Calculated properties

With HISS, we obtain for Hg2ZnSeTe2 in P3m1 a theoretical widest band gap in the vicinity of the Fermi level of 0.405 eV and a theoretical HOMO-LUMO gap of 0.405 eV.
With SOGGA, we obtain for Cd3Zn3Se2Te4 in Pm a theoretical widest band gap in the vicinity of the Fermi level of 0.739 eV and a theoretical HOMO-LUMO gap of 0.739 eV.